At the PET-OMat-S (machine-learned potential) level, Mg2Cd2HgSe5 (space group P3m1, no. 156) shows a formation enthalpy of -0.8 eV/atom.
At the DFT-PBE level, SnSi (space group I212121, no. 24) shows a formation enthalpy of 0.1 eV/atom.
According to DFT-r2SCAN, SnGeSi2P4 (space group I-4, no. 82) (remark: doubtful: it includes the strain energy of another functional's geometry) has a formation enthalpy of 0.1 eV/atom.
According to DFT-r2SCAN, Co2InP (space group P21, no. 4) (remark: doubtful: it includes the strain energy of another functional's geometry) has a formation enthalpy of -0.1 eV/atom.
At the DFT (LDA) level, Ti2NiCu (space group P21/m, no. 11) shows a formation enthalpy of -0.3 eV/atom.
According to SCAN, LaCo2GeSi (space group I4mm, no. 107) (remark: doubtful: it includes the strain energy of another functional's geometry) has a formation enthalpy of -0.6 eV/atom.
According to DFT-PBEsol, CoRu2 (space group P-3m1, no. 164) has a formation enthalpy of 0.2 eV/atom.
According to DFT (LDA), Hf2Au (space group I4/mmm, no. 139) has a formation enthalpy of -0.5 eV/atom.
According to PET-OMat-S (machine-learned potential), Cd5S4Se (space group I-4m2, no. 119) has a formation enthalpy of -0.6 eV/atom.
According to PET-OMAD-S (machine-learned potential), Nb4AsP3 (space group C2, no. 5) has a formation enthalpy of -1.0 eV/atom.
At the rVV10 level, InAl2Bi3 (space group P3m1) shows a formation enthalpy of 0.2 eV/atom.
At the DFT-r2SCAN level, TiNbCSi (space group R3m, no. 160) shows a formation enthalpy of -0.6 eV/atom.